Q: What does r²SCAN+rVV10 give for L12 Pd₃Ti (111) in Pm3̄m?
A: The surface energy is 2.03 J/m2.

Q: What does r2SCAN give for alpha-Ta₅Si₃ (101) in I4/mcm?
A: The surface energy is 2.34 J/m2.

Q: What does r²SCAN+rVV10 give for BiPdLa (0001) in P6₃mc?
A: The surface energy is 1.26 J/m2.

Q: What does r2SCAN give for CuS (110) in F4̄3m?
A: The surface energy is 0.59 J/m2.

Q: What does PBE give for hcp Tc (101̄0)?
A: The surface energy is 2.59 J/m2.

Task: estimate the vdW-DF-cx result for the (001) surface of ThNCl in P4/nmm.
Answer: surface energy 0.39 J/m2

Task: estimate the r2SCAN result for Sn₂Rh (101) in I4/mcm.
Answer: surface energy 0.83 J/m2

Task: estimate the r²SCAN+rVV10 result for AlPa₃ (100) in I4/mmm.
Answer: surface energy 1.99 J/m2